Computed values

- Li2Al2TeSe3 in C2: DFT (r2SCAN) frequency of the highest optical mode at Γ in the computed cell 375.6 1/cm, mixing energy relative to LiAlSe2 and LiAlTe2 in the I-42d structure 10.90 meV/atom
- RuRhZnSn in F-43m: optB88-vdW enthalpy of formation -0.25 eV per atom